Computed values

Crystal	Symmetry	Functional	Result	expt.
inverse spinel Mg2SnO4	Imma	r2SCAN+rVV10	density 4.80 g/cm³; energy above competing phases 10 meV/atom; cohesive energy 5.18 eV/atom	Mg2SnO4 (Fd-3m): density = 4.74 g/cm³
orthorhombic LaNiHg	Cmcm, no. 63	DFT (r2SCAN)	density 9.71 g/cm³; energy above competing phases 20 meV/atom; cohesive energy 3.44 eV/atom; states at Fermi level 0.68 per eV per atom	-